First-principles data

| formula | symmetry | system | functional | Curie-Weiss temperature by the fit to orders [K] |
|---|---|---|---|---|
| Li2Co3S4 | C2/c | transition: Néel | r²SCAN fit to orders | -852 |